First-principles data

formula & system & functional & remark & result \\
\hline
amorphous Ga$_2$O$_3$ & O atom (bonded to 3 Ga; 2.92 Å from the defect) at interstitial H (charge -1; as H on metal; nearest metals Ga at 1.5 Å, Ga at 2.3 Å, Ga at 3.0 Å, Ga at 3.4 Å and Ga at 3.5 Å) & HSE06 on r²SCAN geometries & such values missed their lab check; a learned potential made the glass; usually not the lowest form at this charge; includes a lasting rearrangement of the glass & electric quadrupole coupling constant C_Q of the O-17 nucleus 4.22 MHz \\
amorphous indium gallium zinc oxide with an atomic ratio of In:Ga:Zn = 1:3:2 & O atom (bonded to 2 In and 1 Ga; 1.90 Å from the defect) at an O vacancy (charge +2; the missing O was bonded to 2 In, 1 Ga and 1 Zn; nearest metals Ga at 2.1 Å, In at 2.3 Å, Zn at 2.5 Å, In at 2.7 Å and Ga at 3.6 Å) & HSE06 on r²SCAN geometries & such values missed their lab check; a learned potential made the glass; includes a lasting rearrangement of the glass & electric quadrupole coupling constant C_Q of the O-17 nucleus 5.16 MHz \\
amorphous InGaZnO$_4$ & O atom (of a hydroxyl; neighbours Zn at 2.04 Å (which has 3 O), Ga at 2.06 Å (5 O), Ga at 2.20 Å (5 O); H at 0.977 Å; 0.98 Å from the defect) at interstitial H (charge -1; as a hydroxyl; nearest metals Ga at 2.2 Å, Zn at 2.4 Å, Ga at 2.4 Å, In at 2.9 Å and Ga at 3.0 Å) & HSE06 on r²SCAN geometries & such values missed their lab check; a learned potential made the glass; metals trap two of the electrons, and in HSE06 such forms are almost never as stable as charge +1; includes a lasting rearrangement of the glass & electric quadrupole coupling constant C_Q of the O-17 nucleus -4.81 MHz; EFG asymmetry parameter η 0.58 \\
amorphous indium gallium zinc oxide with an atomic ratio of In:Ga:Zn = 2:1:1 & O atom (bonded to 1 In, 1 Ga and 1 Zn; 2.93 Å from the defect) at interstitial H (charge -1; as H on metal; nearest metals Zn at 1.6 Å, Zn at 1.7 Å, In at 2.6 Å, Ga at 2.9 Å and Zn at 3.2 Å) & r²SCAN & such values missed their lab check; a learned potential made the glass; usually not the lowest form at this charge; includes a lasting rearrangement of the glass & electric quadrupole coupling constant C_Q of the O-17 nucleus -2.22 MHz; EFG asymmetry parameter η 0.83 \\
amorphous In2O3 & O atom (bonded to 4 In; 3.83 Å from the defect) at an O vacancy (charge +2; the missing O was bonded to 3 In; nearest metals In at 2.5 Å, In at 2.9 Å, In at 3.2 Å, In at 3.6 Å and In at 3.8 Å) & HSE06 on r²SCAN geometries & such values missed their lab check; a learned potential made the glass; includes a lasting rearrangement of the glass; the sign means little, as η is near 1 & electric quadrupole coupling constant C_Q of the O-17 nucleus -2.82 MHz \\
amorphous In-Ga-Zn oxide (In:Ga:Zn = 1:4:1) & O atom (bonded to 1 Ga and 3 Zn; 3.22 Å from the defect) at an O vacancy holding two H (charge +2; as one H on metal and a hydroxyl; the missing O was bonded to 1 In and 2 Ga; nearest metals Ga at 1.6 Å, Ga at 2.0 Å, In at 2.6 Å, Ga at 3.2 Å and Ga at 3.3 Å) & LAK on r²SCAN geometries & such values missed their lab check; a learned potential made the glass & electric quadrupole coupling constant C_Q of the O-17 nucleus -1.99 MHz \\
gallium zinc oxide (amorphous, 1 Ga per 5 Zn) & O atom (bonded to 1 Ga and 2 Zn; 3.16 Å from the defect) at an O vacancy holding one H (charge -1; as H on metal; the missing O was bonded to 4 Zn; nearest metals Zn at 1.8 Å, Zn at 1.8 Å, Zn at 2.2 Å, Zn at 2.7 Å and Zn at 3.3 Å) & HSE06 on r²SCAN geometries & such values missed their lab check; a learned potential made the glass; metals trap two of the electrons, and in HSE06 such forms are almost never as stable as charge +1 & electric quadrupole coupling constant C_Q of the O-17 nucleus 5.20 MHz \\
amorphous In-Ga oxide (In:Ga = 2:1) & O atom (bonded to 1 In and 2 Ga; 2.46 Å from the defect) at interstitial H (charge -1; as H on metal; nearest metals Ga at 1.5 Å, Ga at 2.6 Å, Ga at 2.9 Å, In at 2.9 Å and In at 3.3 Å) & r²SCAN & such values missed their lab check; a learned potential made the glass; usually not the lowest form at this charge; includes a lasting rearrangement of the glass & electric quadrupole coupling constant C_Q of the O-17 nucleus 5.82 MHz; EFG asymmetry parameter η 0.27 \\
amorphous In-Ga-Zn oxide (In:Ga:Zn = 4:2:3) & O atom (bonded to 1 In and 2 Ga; to 2 In and 2 Ga without the defect; 3.02 Å from the defect) at an O vacancy holding one H (charge +1; as H on metal; the missing O was bonded to 2 In and 1 Ga; nearest metals Ga at 1.7 Å, In at 2.2 Å, In at 2.3 Å, Zn at 2.7 Å and Zn at 3.5 Å) & LAK on r²SCAN geometries & such values missed their lab check; a learned potential made the glass & electric quadrupole coupling constant C_Q of the O-17 nucleus 6.00 MHz \\
amorphous In-Ga-Zn oxide (In:Ga:Zn = 2:1:2) & O atom (bonded to 1 In and 2 Ga; to 2 In and 2 Ga without the defect; 2.99 Å from the defect) at an O vacancy holding two H (charge +2; as one H on metal and a hydroxyl; the missing O was bonded to 1 In, 1 Ga and 2 Zn; nearest metals Zn at 1.8 Å, Zn at 2.0 Å, Ga at 2.2 Å, In at 2.9 Å and Zn at 3.3 Å) & LAK on r²SCAN geometries & such values missed their lab check; a learned potential made the glass & electric quadrupole coupling constant C_Q of the O-17 nucleus 4.63 MHz \\
gallium zinc oxide (amorphous, 1 Ga per 1 Zn) & O atom (bonded to 2 Ga and 1 Zn; 3.36 Å from the defect) at interstitial H (charge -1; as H on metal; nearest metals Zn at 1.6 Å, Ga at 2.6 Å, Zn at 2.6 Å, Zn at 3.0 Å and Ga at 3.1 Å) & r²SCAN & such values missed their lab check; a learned potential made the glass; usually not the lowest form at this charge & electric quadrupole coupling constant C_Q of the O-17 nucleus 6.19 MHz; EFG asymmetry parameter η 0.51 \\
amorphous indium gallium zinc oxide with an atomic ratio of In:Ga:Zn = 4:1:1 & O atom (bonded to 2 In and 1 Ga; 3.84 Å from the defect) at interstitial H (charge -1; as H on metal; nearest metals In at 1.8 Å, In at 2.0 Å, In at 2.9 Å, In at 3.0 Å and Ga at 3.0 Å) & LAK on r²SCAN geometries & such values missed their lab check; a learned potential made the glass; usually not the lowest form at this charge & electric quadrupole coupling constant C_Q of the O-17 nucleus 4.88 MHz \\